PBE run on 2H-SiC in P63mc, -1% uniaxial strain along [0001] finished: average lateral strain = 0.087 %
PBE+D3(BJ) run on Bi₂Sb₂S₃Se₃ in R3m, +1.5% axial strain along [11̄00] at fixed cross-section finished: electron effective mass m* = 0.19 m0